Simulation summary

formula	case	functional	remark	NQCC C_Q for Ga-71 [MHz]
a-InGaZnO₄	Ga atom (bonded to 4 O; 3.92 Å from the defect) at an O vacancy holding one H (charge -1; as H on metal; the missing O was bonded to 1 In, 1 Ga and 1 Zn; nearest metals Ga at 1.4 Å, In at 1.7 Å, Zn at 2.2 Å, Zn at 3.3 Å and In at 3.5 Å)	LAK on r²SCAN geometries	such values missed their lab check; a learned potential made the glass; metals trap two of the electrons, and in HSE06 such forms are almost never as stable as charge +1	22.0